r2SCAN meta-GGA gives Ni15Al4Si [P4/mmm] a mean Bader basin volume (Ni) of 12.4 Å³, a mean Bader basin volume (Al) of 5.0 Å³ and a mean Bader basin volume (Si) of 10.8 Å³. r2SCAN+rVV10 gives YBr3 (yttrium bromide) [R-3] a mean Bader basin volume (Y) of 14.6 Å³ and a mean Bader basin volume (Br) of 40.1 Å³. r2SCAN meta-GGA gives Hf2ON2 [P1] a mean Bader basin volume (Hf) of 10.7 Å³, a mean Bader basin volume (O) of 12.9 Å³ and a mean Bader basin volume (N) of 14.2 Å³. r2SCAN meta-GGA gives ScPd3Sn2 [Cmmm] a mean Bader basin volume (Sc) of 10.3 Å³, a mean Bader basin volume (Pd) of 19.7 Å³ and a mean Bader basin volume (Sn) of 19.5 Å³. r2SCAN meta-GGA predicts that KCe(NH2)4 [C2/c] has a mean Bader basin volume (K) of 21.4 Å³, a mean Bader basin volume (Ce) of 19.7 Å³, a mean Bader basin volume (N) of 20.2 Å³ and a mean Bader basin volume (H) of 5.5 Å³. r2SCAN meta-GGA predicts that Ca4Ag2Au5 [P2/m] has a mean Bader basin volume (Ca) of 13.9 Å³, a mean Bader basin volume (Ag) of 26.0 Å³ and a mean Bader basin volume (Au) of 29.7 Å³. r2SCAN meta-GGA predicts that Sc2FeCu [P4/mmm] has a mean Bader basin volume (Sc) of 11.6 Å³, a mean Bader basin volume (Fe) of 22.1 Å³ and a mean Bader basin volume (Cu) of 22.0 Å³. r2SCAN meta-GGA gives Ti3Nb3Ge2Si [P-62m] a mean Bader basin volume (Ti) of 10.8 Å³, a mean Bader basin volume (Nb) of 17.3 Å³, a mean Bader basin volume (Ge) of 20.7 Å³ and a mean Bader basin volume (Si) of 20.4 Å³. r2SCAN meta-GGA predicts that Ba2CeTiO6 [C2/m] has a mean Bader basin volume (Ba) of 22.7 Å³, a mean Bader basin volume (Ce) of 14.8 Å³, a mean Bader basin volume (Ti) of 6.9 Å³ and a mean Bader basin volume (O) of 13.6 Å³. r2SCAN meta-GGA gives BeO (beryllium oxide) [Pm-3n] a mean Bader basin volume (Be) of 1.4 Å³ and a mean Bader basin volume (O) of 15.2 Å³. r2SCAN+rVV10 predicts that C10H5F4MnO2 [P-1] has a mean Bader basin volume (Mn) of 8.5 Å³, a mean Bader basin volume (H) of 6.1 Å³, a mean Bader basin volume (C) of 9.6 Å³, a mean Bader basin volume (O) of 18.5 Å³ and a mean Bader basin volume (F) of 15.2 Å³. r2SCAN meta-GGA gives Sc3ZrAl4 [Pmma] a mean Bader basin volume (Sc) of 12.6 Å³, a mean Bader basin volume (Zr) of 19.2 Å³ and a mean Bader basin volume (Al) of 24.3 Å³. r2SCAN meta-GGA gives Ag8InGa4 [C2/m] a mean Bader basin volume (Ag) of 17.9 Å³, a mean Bader basin volume (In) of 19.2 Å³ and a mean Bader basin volume (Ga) of 16.2 Å³. r2SCAN meta-GGA gives Sc2Ti3Ge4 [P2_1/c] a mean Bader basin volume (Sc) of 11.7 Å³, a mean Bader basin volume (Ti) of 11.4 Å³ and a mean Bader basin volume (Ge) of 24.5 Å³. r2SCAN meta-GGA predicts that SrMgSn2 [Pnma] has a mean Bader basin volume (Sr) of 22.4 Å³, a mean Bader basin volume (Mg) of 8.7 Å³ and a mean Bader basin volume (Sn) of 44.3 Å³. r2SCAN+U gives Sr2CrAmO6 [P21/c] a mean Bader basin volume (Sr) of 16.0 Å³, a mean Bader basin volume (Cr) of 7.6 Å³, a mean Bader basin volume (Am) of 14.2 Å³ and a mean Bader basin volume (O) of 13.1 Å³. r2SCAN meta-GGA predicts that Ti3Sb [Pm-3n] has a mean Bader basin volume (Ti) of 14.2 Å³ and a mean Bader basin volume (Sb) of 28.8 Å³. r2SCAN+rVV10 gives ZrSe2IBr [P-1] a mean Bader basin volume (Zr) of 13.4 Å³, a mean Bader basin volume (Se) of 29.8 Å³, a mean Bader basin volume (I) of 43.2 Å³ and a mean Bader basin volume (Br) of 33.2 Å³. r2SCAN+U gives SrCo6O11 [P6_3/mmc] a mean Bader basin volume (Sr) of 15.3 Å³, a mean Bader basin volume (Co) of 7.3 Å³ and a mean Bader basin volume (O) of 10.3 Å³. r2SCAN meta-GGA predicts that ScMoSi [Pnma] has a mean Bader basin volume (Sc) of 11.0 Å³, a mean Bader basin volume (Mo) of 19.1 Å³ and a mean Bader basin volume (Si) of 20.6 Å³. r2SCAN meta-GGA predicts that LiIn5O8 [F-43m] has a mean Bader basin volume (Li) of 3.5 Å³, a mean Bader basin volume (In) of 12.4 Å³ and a mean Bader basin volume (O) of 14.9 Å³. r2SCAN meta-GGA predicts that KSbO3 (potassium metaantimonate) [Fd-3m] has a mean Bader basin volume (K) of 19.6 Å³, a mean Bader basin volume (Sb) of 9.0 Å³ and a mean Bader basin volume (O) of 14.3 Å³. r2SCAN meta-GGA predicts that GaAlO3 [R32] has a mean Bader basin volume (Ga) of 6.9 Å³, a mean Bader basin volume (Al) of 3.2 Å³ and a mean Bader basin volume (O) of 11.7 Å³. r2SCAN meta-GGA predicts that Rh4AgZnGa2 [P4/mmm] has a mean Bader basin volume (Rh) of 16.1 Å³, a mean Bader basin volume (Ag) of 14.1 Å³, a mean Bader basin volume (Zn) of 10.3 Å³ and a mean Bader basin volume (Ga) of 11.4 Å³.